Computed values

compound & symmetry & system & functional & remark & result \\
\hline
Si(111) with one H bonded to every outermost Si atom & - & etch step (*Si)SiF3 + H2O(g) → *SiH + SiF3(OH)(g) (H2O breaking the last Si-Si back bond; once the site has reacted with 2 HF), simulation cell with a 1.15 nm² cross-section parallel to the surface & transition-state theory on rev-vdW-DF2//r2SCAN+rVV10 & r2SCAN+rVV10 missed its lab check on barriers; a lower path may exist & log10(rate/s⁻¹) per free site, from the gas at 1 Torr and 25 °C -20.4; log10(rate/s⁻¹) per free site, from the gas at 1 Torr and 250 °C -10.6; log10(rate/s⁻¹) per free site, from the gas at 1 Torr and 600 °C -5.3; lg(k/s⁻¹) at 25 °C, reactant already adsorbed -13.9; lg(k/s⁻¹) at 250 °C, reactant already adsorbed -3.3 \\
substitutional H on an O site in amorphous gallium zinc oxide (Ga/Zn = 1/2) & - & averaged over sites & HSE06 (relaxed in HSE06) + transition-state theory with r2SCAN prefactors & a learned potential made the glass; not checked against measurements & common logarithm of the jump frequency in s⁻¹, lowest-barrier step from H on a metal to a hydroxyl group, charge +1, 100 °C -3.3; common logarithm of the jump frequency in s⁻¹, lowest-barrier step from H on a metal to a hydroxyl group, charge +1, 250 °C 1.3; common logarithm of the jump frequency in s⁻¹, lowest-barrier step from H on a metal to a hydroxyl group, charge +1, 400 °C 4.0 \\
amorphous InGaZnO4 with 6.9 OH per nm² & - & reaction O-Hf(NMe2)3* + H2O → O-Hf(NMe2)2(OH)* + HNMe2 (co-reactant's ligand exchange; following O-H* + Hf(NMe2)4 → O-Hf(NMe2)3* + HNMe2; the grafted Hf is bonded to one O and one OH of the surface), 1.16 nm² cell & r2SCAN+rVV10 & not checked against measurements; one patch of a glass that a learned potential made & ΔE_ads before reaction (negative if bound) -1.08 eV; reaction energy from separated reactants to separated products, best site found -1.04 eV \\
β-Si3N4(0001) with 6.0 OH and 6.0 NH per nm² & - & etch step (*N)2(*NH)SiF + H2O(g) → (*N)(*NH)SiF(OH) + *NH (H2O breaking the Si-N back bond (to *N)), 1.50 nm² cell & HSE06-D3(BJ)//r2SCAN+rVV10 & not checked against measurements; the surface is metastable, as it has a lower form & energy of adsorption before reaction (negative = favourable) -0.53 eV; relative energy of the product (separated reactants = 0) 0.50 eV; reaction energy E_rxn of product formation at the best site located, referenced to infinitely separated reactants 0.14 eV \\
the Σ11 (332)[1-10] symmetric tilt grain boundary in bcc Nb & - & - & r2SCAN + Landauer transport & this method missed its lab check; may not be converged & RA 0.506 fΩ m²; ⟨R⟩, average electron reflection probability 48.7 %; Landauer conductance per unit cross-sectional area 0.9615 ×10¹⁵ S/m² \\
hexagonal Ag2Ba & P6/mmm & relaxed using the r2SCAN functional & LAK + Boltzmann transport with a constant mean free path & not checked against measurements & [ρ(B) − ρ(0)]/ρ(0) (orbital, B ⊥ J, mean of three axes, Bλ = 100 T nm) 1.2 %; [ρ(B) − ρ(0)]/ρ(0) (orbital, B ⊥ J, mean of three axes, Bλ = 1000 T nm) 46 %; longitudinal Lorentz-force magnetoresistance Δρ/ρ0 (three-axis mean, B × mean free path = 100 T nm) 0.79 %; longitudinal Lorentz-force magnetoresistance Δρ/ρ0 (three-axis mean, B × mean free path = 1000 T nm) 14 % \\
zinc blende AlN with Be on 4.17% of the cation sites and Hf on 4.17% of the cation sites & - & stress-free, one quasi-random Al44Be2Hf2N48 cell & DFT (PBEsol) & not checked against measurements & total energy difference with respect to the wurtzite phase 57.6 meV per formula unit \\
the aqueous conversion of [Si(C6H6O7)(OH)3]⁻ (trigonal bipyramidal, singlet, ligand bound by 1 alcohol O and 1 carboxyl O, protonated at carboxyl O ×2) to [Si(C6H5O7)(OH)2]⁻ (square pyramidal, singlet, ligand bound by 1 alcohol O and 2 carboxyl O, protonated at carboxyl O) & - & balanced by liquid water; ligand, in any protonation state: citrate & LC-ωPBE-D3(BJ)/SMD//B3LYP-D4 with no outer waters & not checked against measurements & standard-state Gibbs free energy change (25 °C) 7.3 kJ mol⁻¹ \\
H2O2-induced oxidation in water of the Ge–Si linkage in a GeH3–SiH3 cluster representing SiGe & - & 3 extra explicit H2O, [etchant] = 1 M, multistep oxidation pathway & LC-ωPBE-D3(BJ)/SMD//B3LYP-D4 & this method missed its lab check; in ωB97M-V/SMD it lies below a neighboring minimum, so is no barrier from that side & ΔG(separated reactants → TS1) for Si-O formation with 2 H transfers at 25 °C 101.8 kJ mol⁻¹ \\
ferroelectric orthorhombic hafnium(IV) oxide & - & N at the O position, charge 0, spin 1/2, on the O site with 3 Hf at a mean 2.10 Å, about C1 symmetry, nucleus: O with 3 Hf at 2.04 to 2.16 Å, 2.67 Å from the atom with the most spin & PBEsol on HSE06 geometries & the electron may be partly the host's own & isotropic hyperfine parameter a for ¹⁷O -12.1 MHz; oxygen-17 anisotropic hyperfine constant b, defined by A∥ = a + 2b -9.51 MHz; ¹⁷O quadrupolar coupling constant CQ 1.62 MHz; Voronoi atomic spin population ρ 0.059 electrons \\
reaction AlH3(N(CH3)3)* → AlH2(N(CH3)3)* + H* on Al/Ni-terminated NiAl(110) precovered with 8.5 CO per nm² & - & 0.94 nm² of surface per periodic cell & RPBE//rev-vdW-DF2 & the saddle has no imaginary mode on a rigid slab; the layer rearranges into a higher form than its reference, and a lower one may exist; the reactant is unbound in this method, so this means little & transition-state energy relative to the adsorbed reactant 0.37 eV \\
oxygen vacancy near the Si4O5N2/Si(001) interface & - & interface 1, depth 4.3 Å into a-Si4O5N2, 2 silicon neighbors & r2SCAN meta-GGA & one site in one model; shallow levels aren't counted & charge state stable for all Fermi levels in the Si band gap 0.00 e \\
cubic cobalt monoaluminide & Pm-3m & free-standing 0.2 nm thick (110) film, 1-atom-thick layer & DFT (PBEsol) & this method missed its lab check on elements' work functions & work function 4.65 eV \\
cubic indium monophosphide & F-43m & under equibiaxial tensile strain in the (110) plane, relaxed along the normal & r2SCAN meta-GGA & - & strain along the plane normal under 0.8% biaxial strain -0.5 %; strain along the plane normal under 2% biaxial strain -1.3 %; strain along the plane normal under 4% biaxial strain -2.3 %; strain along the plane normal under 6% biaxial strain -3.1 %; strain along the plane normal under 8% biaxial strain -3.8 %; strain along the plane normal under 10% biaxial strain -4.3 % \\
hydroxylated monoclinic ZrO2(-111), with 4.5 bridging OH per nm² & - & reaction aniline → NHPh* + H* (by N-H scission), 1.33 nm² cell & optB88-vdW//r2SCAN+rVV10 & not checked against measurements & reaction energy from the separated reactants to the adsorbed products -0.76 eV \\
an O vacancy in amorphous In-Ga-Zn oxide (In:Ga:Zn = 2:1:2) & - & 161-atom sample no. 3, Fermi level at the conduction band minimum, against ½O2 & HSE06 hybrid DFT & a learned potential made the glass; not checked against measurements & min. E_f over sites (charge state +2) 1.96 eV; min. E_f over sites (charge state 0) 2.33 eV \\
AlAs & F-43m & Sc on Al's site at the intrinsic stacking fault on (111), charge 0 & r2SCAN meta-GGA & - & Q_Bader(Sc), site nearest the fault plane 1.69 e; shortest interatomic distance from Sc at the site adjacent to the fault plane (closest site) 2.599 angstrom; Bader charge on Sc in the bulk-like region far from the fault 1.69 e; distance between Sc and its closest neighboring atom, far from the fault 2.596 angstrom; relaxation volume at a bulk-like site far from the fault plane 10.7 Å^3 \\
product complex of the vapor-phase ligand redistribution MoOCl4 + Al(CH3)3 → MoO(CH3)Cl3 + Al(CH3)2Cl & - & spin-zero state & ωB97X-D3(BJ) & - & Mo–Cl distance (bond broken in the reaction) 2.68 angstrom; Mayer bond order of the Mo–Cl bond broken in the reaction 0.50; Al–C distance (bond broken in the reaction) 3.69 angstrom; Mayer bond order of the Al–C bond broken in the reaction 0.00; separation of the molybdenum and carbon atoms between which the reaction forms a bond 2.12 angstrom; Mo-C Mayer bond order (bond formed by the reaction) 1.10 \\
Zr_ad on Al/Zr-terminated ZrAl(001) (CrB prototype) & - & unreconstructed & r2SCAN + transition-state theory with r2SCAN vibrations & this method missed its lab check on pure metals' adatoms; its lowest form is Zr on Al's site plus Al adatom; may include the magnetism of the slab's underside; uses lower magnetic states in which it wasn't relaxed; this ideal face wouldn't be stable in equilibrium & log10 D_defect (cm²/s) at 300 °C, ∥ [100] -17.4 \\
SiO2 on the (001) surface of relaxed Si0.75Ge0.25 & - & model's 2 Ge atoms bonded to two Si, one Ge and one H in the Si0.75Ge0.25 in a stack & PBEsol on HSE06 geometries & atoms' shifts narrowly missed their lab check; one small model of the interface; the alloy is an ordered stand-in & site-averaged Ge 2p XPS binding energy shift from the mean peak position inside the Si0.75Ge0.25 (initial-state approximation) -0.16 eV; minimum Ge 2p binding-energy shift in the initial-state approximation, referenced to the mean line inside the Si0.75Ge0.25 -0.31 eV; maximum initial-state Ge 2p binding energy with the mean line inside the Si0.75Ge0.25 taken as zero -0.02 eV \\
adsorbate-free cubic-phase TaN(100) with structural distortion & - & C atom (in C2H6N; bonded to 3 H and N; one of 2 alike) of reacted SiMe3(NMe2) (split into C3H9Si (on N) and C2H6N (on Ta)), coverage = 0.65/nm2 & r2SCAN+rVV10 & the thin slab distorts; the surface is metastable, as it has a lower form; other products may be lower & shortest C–H bond 1.09 angstrom; C-H bond length (max) 1.12 angstrom; bond distance R(C–N) 1.45 angstrom; vertical distance above the highest heavy atom of the adsorbate-free surface 2.2 angstrom \\
hexagonal InPdY & P-62m & relaxed using the r2SCAN functional & LAK + Boltzmann transport with a constant relaxation time & the same calculation in r2SCAN missed its lab check on Hall coefficients for a constant mean free path; may not be converged; so anisotropic that a polycrystal's value can lie far from the mean & ordinary RH (B ∥ a, B → 0, 295 K) 1.57 ×10⁻¹⁰ m³/C; low-field ordinary Hall coefficient RH at 295 K for B ∥ c 14.9 ×10⁻¹⁰ m³/C; directionally averaged low-field Hall coefficient R0 at T = 295 K 6.03 ×10⁻¹⁰ m³/C \\
Ru(0001) (clean surface) & - & tetrakis(dimethylamido)titanium adsorbed on a full inhibitor layer of aniline (bound by aniline → C6H6N* + ½ H2; 1.9 per nm²), less one molecule per cell,, lateral cell area 1.57 nm², under 10 Pa of gas & transition-state theory on optB88-vdW//r2SCAN+rVV10 & not checked against measurements; with estimated vibrations & log10 of the fractional coverage of physisorbed or chemisorbed intact molecules in equilibrium with the gas at 250 °C, not counting reactions 0.0 \\
wurtzite gallium mononitride & P63mc & Be at the Ga position, in the q = -1 charge state & r2SCAN + T-matrix & not checked against measurements; the defect's scattering is probably a little low; a weak resonance can come from the cell's size & phonon frequency at the scattering resonance 7.8 THz \\
gaseous MoCl2(CO) & - & name: carbonyldichloromolybdenum & CCSD(T)//ωB97X-D3(BJ) & not checked against measurements; a ground state's spin is unsure & IE_v 8.64 eV; adiabatic ionisation energy 8.17 eV; EA_v 2.22 eV; adiabatic electron affinity (AEA) 2.56 eV \\
gas-phase reaction SiF2(CH3)2 → SiF2CH2 + CH4 & - & - & ωB97M(2)//PBE0-D3(BJ) & not checked against measurements & reaction enthalpy at 298 K 284.0 kJ mol⁻¹ \\
B on Se's site in free-standing monolayer 2H-MoSe2 & - & - & rev-vdW-DF2 & - & favored charge state with the Fermi energy at the gap centre -1 e \\
a free-standing (001) film of 6 cation layers cut from monoclinic (P21/c) Hf0.5Zr0.5O2 & - & Hf and Zr in alternate planes, in-plane lattice relaxed, with areas as cut, bare & r2SCAN on r2SCAN+rVV10 geometries & not checked against measurements; the film left that phase as it relaxed, and what it became depends on the search & surface excess energy per unit area relative to the parent crystal, averaged over both sides 1.202 J/m2; E_rel (reference: bulk monoclinic P21/c) 333.0 meV per cation; magnitude of the vacuum-level step across the film 0.00 eV \\
Ca-substituted polar orthorhombic HfO2 with Ca on 3.12% of cation sites and 1.56% of the O sites vacant to compensate it & - & polar-phase (001) in-plane lattice, ε∥ = +1%, this phase in its lowest-energy epitaxial orientation, single quasirandom Hf31CaO63 supercell & DFT (PBEsol) & not checked against measurements & shortest edge length of the pseudo-cubic unit cell 4.999 angstrom; pseudocubic lattice parameter bpc, with apc ≤ bpc ≤ cpc 5.071 angstrom; longest edge of the pseudocubic cell 5.285 angstrom \\
F on O's site in amorphous In-Ga-Zn oxide (In:Ga:Zn = 1:2:1) & - & at an O site originally bonded to Ga at 1.85 Å, Ga at 1.86 Å, In at 2.22 Å, Fermi level at the conduction band minimum, against ½F2 and ½O2 & HISS & a learned potential made the glass; not checked against measurements; one site in one model & formation energy at charge +1 -0.37 eV; formation energy at charge -1 0.17 eV \\
the reaction Rh(cod)(Cp)* → Rh(cyclo[CH2CH2CHCHCH2CHCHCH])(Cp)* + H* on Rh(211) & - & cod: 1,5-cyclooctadiene & harmonic transition-state theory on RPBE//rev-vdW-DF2 & the reactant is unbound in this method, so this means little & base-10 logarithm of the forward reaction rate constant in s⁻¹ at 200 °C 8.6; base-10 logarithm of the forward reaction rate constant in s⁻¹ at 300 °C 9.4; base-10 logarithm of the forward reaction rate constant in s⁻¹ at 400 °C 9.9 \\
gaseous IrCp(CO)2⁺ & - & doublet, cation of: dicarbonyl(cyclopentadienyl)iridium & ωB97X-D3(BJ) & - & ZPE correction 2.799 eV \\